Simulation summary

| Compound | Space group | System | Theory | Remark | Result |
|---|---|---|---|---|---|
| vacuum-separated ZrO2 (100) slab containing 6 cation layers and constructed from the monoclinic structure (space group P21/c) | - | with 4 H2O taken up on each face per 28 Å² cell | r2SCAN+rVV10 | this method missed its lab check | surface energy per unit area (mean of both faces, relative to the crystal and free H2O at 0 K) -0.95 J/m2; average adsorption energy E_ads per H2O molecule, referenced to the clean slab (negative if favourable) -1.255 eV |
| bixbyite In2O3 | - | Fe on the In site, charge 0, spin 5/2, on the In site with 6 O at a mean 2.19 Å, about C2 symmetry, nucleus: In with 6 O at 2.13 to 2.24 Å, 3.83 Å from the atom with the most spin, mean of 2 alike | r2SCAN on HSE06 geometries | the sign means little, as η is near 1 | ¹¹⁵In nuclear quadrupole coupling constant -98.5 MHz |
| a-In-Zn-O (cation ratio In:Zn = 5:1) | - | O atom (bonded to 3 In and 1 Zn; 3.51 Å from the defect) at interstitial H (charge -1; as a hydroxyl; nearest metals In at 2.7 Å, In at 2.8 Å, In at 2.8 Å, In at 2.8 Å and In at 2.9 Å) | LAK on r2SCAN geometries | such values missed their lab check; a learned potential made the glass; metals trap two of the electrons, and in HSE06 such forms are almost never as stable as charge +1; includes a lasting rearrangement of the glass | ¹⁷O C_Q 1.98 MHz |
| a-Si3N4 surface bearing 4.3 NH2 groups and 4.3 NH groups per nm² | - | reaction Mo(CO)6 → Mo(CO)5* + CO at a full inhibitor layer of benzenethiol (bound by PhSH + NH2* → C6H5S* + NH3; 3.4 per nm²), less one molecule per cell,, 1.16 nm² cell | rev-vdW-DF2//r2SCAN+rVV10 | not checked against measurements; an unconfirmed saddle; its edge-sharing tetrahedra may be unusually reactive; one patch of a glass that a learned potential made; the slab has a lower form | apparent barrier (transition state vs. separated reactants) 1.03 eV; barrier height measured from the adsorbed state 1.43 eV; inhibitor-induced shift in transition-state energy (inhibited minus uninhibited surface, each at its best site) 0.37 eV |
| formation of [TiCl(OH)3(H2O)2] and H2O from [Ti(OH)4(H2O)2], Cl⁻ and H⁺ in aqueous solution | - | - | ωB97M-V/SMD//B3LYP-D4 with 12 explicit outer waters plus a DLPNO-CCSD(T) correction found without them | not checked against measurements, and ωB97M-V/SMD's mean absolute error on binding constants is 1.8 log units | log10(K_eq) at T = 25 °C 4.4 |
| the reaction CH3NCH* → CH3N* + CH* on Si-terminated ZrSi2(021) (axes c < a < b) | - | - | optB88-vdW//rev-vdW-DF2 | the same calculation in rev-vdW-DF2 missed its lab check | energy barrier for the surface reaction from the adsorbed initial state 0.91 eV |
| HfSi | Pnma | (110) surface, outer planes as cut: Si/Hf/Hf/Si at depths of 0.0/0.4/0.9/1.4 Å, axes: 6.9 × 3.8 × 5.2 Å | rev-vdW-DF2 | not checked against measurements | work function Φ 4.22 eV |
| gas-phase dissociative ionization e⁻ + ZnEt(NH2) → ZnEt⁺ + NH2 + 2 e⁻ | - | - | B2GP-PLYP-D3(BJ)//ωB97X-D3(BJ) | not checked against measurements | thermodynamic energy threshold E_thr at 0 K 10.47 eV |
| gas-phase dissociation SiEtF3 → SiF3 + C2H5 | - | - | CCSD(T)//ωB97X-D3(BJ) | not checked against measurements | bond dissociation energy D_0 4.19 eV |
| polar orthorhombic (Pca21) ZrO2 with Y on 3.12% of the cation sites and F on 1.56% of the anion sites | - | stress-free, one quasi-random Zr31YO63F cell | DFT (r2SCAN) | not checked against measurements | calculated band gap E_g (counting any defect levels) 4.41 eV |
| the reaction CH2OH* → CHOH* + H* on Ru(0001) | - | - | harmonic transition-state theory on rev-vdW-DF2 | this method missed its lab check on barriers | log10 of the forward rate coefficient in s⁻¹ at 200 °C 11.1; log10 of the forward rate coefficient in s⁻¹ at 300 °C 11.5; log10 of the forward rate coefficient in s⁻¹ at 400 °C 11.7; log10 of the site-normalized backward rate constant in s⁻¹ at unit coverages, 300 °C 8.3 |
| an interstitial N2 molecule in amorphous In-Ga-Zn oxide (In:Ga:Zn = 4:1:1) | - | at a site beside a void where it rests at charge 0 as an N2 molecule, with N bonded to no metal, and N bonded to no metal, Fermi level at the conduction band minimum, against N2 gas | HSE06 (relaxed in HSE06) | a learned potential made the glass; not checked against measurements; without dispersion; one site in one model | energy required to form the defect in charge state 0 1.46 eV |